Computed values

formula, space group, case, functional, DOS within ~0.4 eV of EF [states/eV per atom]
Hf2Nb2WC5, R3m, "Si substituting for C (next to 6 Hf), 1 in 20", DFT (r2SCAN), 0.275
FeV3Ti2, "R-3m, rhombohedral", "tungsten dopant on a titanium site (W_Ti), 1 in 8", DFT (LDA), 0.888